Simulation summary

Q: What does r²SCAN give for FeGeOSe [Pca21]?
A: The electron band mass is 2.40 m0.

Task: estimate the r²SCAN result for Sc2CoCu2 [I4/mmm, No. 139].
Answer: closest Cu–Cu contact distance 2.55 angstrom and minimum scandium–cobalt bond distance d_min 2.72 angstrom

Q: What does r²SCAN+rVV10 give for La4PtSe2S [P2/m, No. 10]?
A: The modulus of rigidity is 32.6 GPa, the Young modulus is 85.2 GPa, the Poisson's coefficient ν is 0.31, the mass density is 7.09 g/cm3, the bulk modulus is 72.5 GPa and the universal elastic anisotropy (A_U) is 0.60.

Q: What does r²SCAN give for Cu2HfTeSe2 [C2/m]?
A: The calculated direct gap E_g^dir is 0.58 eV and the calculated band gap with SOC is 0.28 eV.

Q: What does r²SCAN+rVV10 give for 237Np Mössbauer spectroscopy of Cs3Ac2NpTe6 [C2/m, No. 12]?
A: The Np IS vs. NpAl2 is 26 mm/s.

Q: What does r²SCAN+rVV10 shifted to the HSE06 gap give for K3SiTe3 [C2/m, No. 12]?
A: The n(0) is 2.22, the high-frequency relative permittivity is 4.94, the index of refraction at 589 nm is 2.40, the double refraction at long wavelengths is 0.123, the 589 nm birefringence is 0.150 and the V_d is 8.3.

Task: estimate the r²SCAN result for 119Sn Mössbauer spectroscopy of BaRh2Sn2 [Fddd, No. 70].
Answer: chemical isomer shift of tin relative to SnO2 or CaSnO3 1.87 mm/s, Sn quadrupole splitting -1.95 mm/s, EFG V_zz (Sn) 22.8 ×10²¹ V/m² and asymmetry parameter η of the Sn EFG tensor 0.46

Q: What does r²SCAN give for wadeite-type Rb2TiSi3O9?
A: The stiffness matrix element C11 is 146 GPa, the stiffness matrix element C12 is 22.8 GPa, the stiffness matrix element C13 is 49.5 GPa, the stiffness matrix element C33 is 198 GPa and the stiffness matrix element C44 is 48.4 GPa.

Q: What does r²SCAN+rVV10 give for BaSbTe2F [P4/nmm]?
A: The Ba 5p orbital occupancy per atom is 6.0, the VBM-referenced center of mass of the occupied Ba 5p partial DOS is -12.62 eV, the Sb 5s orbital occupancy per atom is 1.9, the VBM-referenced center of mass of the occupied Sb 5s partial DOS is -9.05 eV, the Sb 5p orbital occupancy per atom is 2.7 and the VBM-referenced center of mass of the occupied Sb 5p partial DOS is -3.51 eV.

Task: estimate the r²SCAN+rVV10 shifted to the HSE06 gap result for Y3NTe3 [P2_1/c, No. 14].
Answer: n (E ∥ b, λ = 589 nm) 3.13, index of refraction at 589 nm for light polarized 3° from the c-axis 3.35 and refractive index nearly perpendicular to (100) at a wavelength of 589 nm 3.56

Task: estimate the r²SCAN result for Sc4Pt2Ga [R-3m, No. 166].
Answer: calculated band gap with SOC 0.00 eV

Task: estimate the r²SCAN+U result for Zn3MnF8 [Cm, No. 8].
Answer: magnetic moment 0.00 μB/atom